First-principles data

Crystal & System & Theory & Remark & log10(net TOF / s⁻¹) at 150 °C, without competing reactions & log10(net TOF / s⁻¹) at 250 °C, without competing reactions & log10(net TOF / s⁻¹) at 350 °C, without competing reactions & log10(net TOF / s⁻¹) at 450 °C, without competing reactions \\
\hline
methylated amorphous SiO2 (a model of SiOCH), with 2.8 Si-CH3 and 1.4 OH per nm² & reaction O-H* + HfCp(OMe)3 → O-Hf(C5H5)(OMe)2* + MeOH (HfCp(OMe)3 = (cyclopentadienyl)trimethoxohafnium), 1.45 nm² cell, gas at 10 Pa & transition-state theory on ωB97M-V//r²SCAN+rVV10 & r2SCAN+rVV10 missed its lab check on sticking probabilities; one patch of a glass that a learned potential made; the slab may have a lower form & 4.1 & 3.3 & 2.1 & 1.2 \\